Computed values

Mo2CoNiSi2 (space group R-3m), +1.5% uniaxial strain along [11-20], other dimensions held
functional: DFT (PBEsol)
near-Fermi-level density of states (DOS, window half-width ≈ 0.2 eV): 0.668 states/eV per atom
strain-induced change in total energy: 2.515 meV atom⁻¹
uniaxial stress (tension positive): 3.971 GPa

Al2RuFeO6 (space group R3, no. 146), biaxial ε∥ = +2.25%, (0001) plane
functional: DFT (PBEsol)
remark: doubtful
near-Fermi-level density of states (DOS, window half-width ≈ 0.2 eV): 0.777 states/eV per atom
spin polarization around the Fermi energy: -4.08 %
largest atomic spin magnetic moment: 3.531 μ_B
strain-induced change in total energy: 10.97 meV atom⁻¹
average in-plane normal stress (+ tensile, − compressive): 8.563 GPa